Simulation summary

| formula | space group | system | method | remark | result | expt. |
|---|---|---|---|---|---|---|
| SrCu2Ga | R-3m, no. 166 | - | r2SCAN | doubtful: it includes the strain energy of another functional's geometry | formation energy per atom -0.28 eV/atom | - |
| LiI | Fm-3m, no. 225 | (001) surface, film thickness 8.9 Å | LAK | - | E_vac − E_CBM 1.17 eV | LiI (Fm-3m): electron affinity = 1.4 eV |
| Cd | - | (111) slab, approximately 13 Å thick, with Sb on the outermost Cd sites | PBEsol | - | calculated electronic band gap 0.00 eV | - |
| 2H-SiC | - | (10-10) surface, 10.7-Å-thick slab passivated with hydrogen | r2SCAN | - | E_vac − E_CBM 1.99 eV | - |
| Hf4CN2 | I-4m2, no. 119 | (100) surface, film thickness 4.5 Å | PBEsol | - | E_vac − EF 3.08 eV | - |
| GaAl5As6 | Pmm2, no. 25 | - | PET-MAD-S 1.6 (machine-learned potential) | - | formation energy per atom -0.59 eV/atom | - |
| SnSe2 | I-42d | (110) surface, 10.2 Å film | PBEsol | - | surface energy 0.51 J/m² | - |
| MgYAg | P31m, no. 157 | Ca(Y) defect, 1-in-9 replacement | r2SCAN+D3(BJ)-ATM | - | electronic density of states near the Fermi level (within about 0.4 eV) 0.779 states/eV per atom | - |